First-principles data

Zr3GeC2 (space group P63/mmc) by r2SCAN -> interband ε2 (0.5 eV) 25, interband ε2 (0.75 eV) 20, interband ε2 (1 eV) 21, interband ε2 (1.25 eV) 22, interband ε2 (1.5 eV) 24, interband ε2 (2 eV) 20
Co4HfSi2 (space group P4_2/mnm) by r2SCAN -> field gradient Vzz (Hf) 10.2 ×10²¹ V/m², field gradient's asymmetry (Hf) 0.11, quadrupole coupling size (Hf) 835 MHz, highest NQR line (Hf) 179 MHz, field gradient Vzz (Co) -1.71 ×10²¹ V/m², field gradient's asymmetry (Co) 0.04
As6Ca3ScZr2 (space group C2/m) by r2SCAN -> interband ε2 (0.5 eV) 17, interband ε2 (0.75 eV) 9.8, interband ε2 (1 eV) 8.2, interband ε2 (1.25 eV) 15, interband ε2 (1.5 eV) 14, interband ε2 (2 eV) 13
La2MgIr4As3 (space group P-4m2) by r2SCAN -> plasma frequency 3.01 eV, rms Fermi velocity 4.33 ×10⁵ m/s, resistivity times mean free path 24.9 ×10⁻¹⁶ Ω m², lowest plasma frequency 2.99 eV, highest plasma frequency 3.02 eV, resistivity times mean free path along best axis 24.5 ×10⁻¹⁶ Ω m²
ClPoPr (space group P4/nmm) by r2SCAN+rVV10 shifted to the HSE06 gap -> refractive index at long wavelengths 3.07, electronic permittivity 9.40, refractive index at 589 nm 3.63, birefringence at long wavelengths 0.297, birefringence at 589 nm 0.597, onset of direct absorption at 1 per μm 1.04 eV
BiP2Sc6Se3 (space group C2/m) by r2SCAN -> interband ε2 (3 eV) 8.1, interband ε2 (5 eV) 9.3
Fr3NaMn2Cl8 (space group P-3m1) by r2SCAN+U+rVV10 -> calculated band gap 4.55 eV
HI6Np (space group C2/m) by r2SCAN+rVV10 -> hole mass (at 7° from [101]) 0.66 m_e, hole mass (along b) 0.82 m_e, hole mass (at 7° from [10−1]) 9.4 m_e
Ce2HfN5V (space group Cmc2_1) by r2SCAN -> states at the Fermi level 0.49 per eV per atom
Mn4RhS8 (space group C2/m) by r2SCAN -> field gradient Vzz (Rh) -1.78 ×10²¹ V/m², field gradient's asymmetry (Rh) 0.91
Cl8K2Th (space group C2/m) by r2SCAN+rVV10 -> formation energy -2.02 eV/atom
AgZn14Al (space group Amm2) by r2SCAN -> plasma frequency 7.79 eV, rms Fermi velocity 13.3 ×10⁵ m/s, resistivity times mean free path 11.3 ×10⁻¹⁶ Ω m², lowest plasma frequency 6.94 eV, highest plasma frequency 9.17 eV, resistivity times mean free path along best axis 8.91 ×10⁻¹⁶ Ω m²